Computed values

We ran r2SCAN+U on the (010) surface of Ca2Fe3O8 (space group P-1) (ending in O over O and Fe) and found that its directionally averaged tensile surface stress is 1.0 N/m.
When a self-localized electron in AgAlP$_2$S$_6$ (space group No. 43) is calculated with r2SCAN, the energy gain of the trapped state over the delocalized state is 0.22 eV, the E$_c$ − E$_t$ is 1.47 eV, the lattice distortion energy is 1.25 eV and the migration barrier is 0.22 eV.
When interstitial Mg in Mg3Se2S (space group Cc) (in the growth that favours it most) is calculated with r2SCAN+rVV10 with HSE06 band edges, the ΔE$_f$(q = +2) with the Fermi energy at the VBM is -3.62 eV.
When a neutral oxygen vacancy defect in Ga$_2$GeO$_5$ (space group No. 58) (site 4g at 0.1 0.6 0, O-rich) is calculated with r2SCAN, the E$_{form}$ is 3.58 eV.
When an yttrium atom occupying a hafnium lattice site adjacent to a nitrogen atom occupying an oxygen lattice site in monoclinic hafnium dioxide is calculated with PBE0 (remark: the host may rearrange around N_O–Y_Hf(+1)), the metastable (+1/0) level relative to the valence band maximum is 2.46 eV.
We ran HSE06 on the (010) surface of TiVO4 (space group Cm) (ending in TiVO4 over TiVO4, from the bulk band edges) and found that its ionization potential (IP) is 6.95 eV.
When N on S's site in AsSF (space group P21/m) is calculated with r2SCAN+rVV10 with HSE06 band edges (remark: further charges may be stable), the unpaired-electron count n$_{unp}$ at a net charge of 0 is 1 and the unpaired-electron count n$_{unp}$ at a net charge of -1 is 0.00.
When a titanium atom occupying a tantalum lattice site in BiTa$_7$O$_{19}$ (space group No. 188) (site 12l at 0.03 0.33 0.16, in the growth that favours it most) is calculated with r2SCAN with HSE06 band edges, the ΔE$_f$(q = +3) with the Fermi energy at the VBM is -0.32 eV, the ΔE$_f$(q = +2) with the Fermi energy at the VBM is 0.16 eV, the ΔE$_f$(q = 0) with the Fermi energy at the VBM is 1.76 eV, the ΔE$_f$(q = -1) with the Fermi energy at the VBM is 2.67 eV and the ΔE$_f$(q = -2) with the Fermi energy at the VBM is 7.12 eV.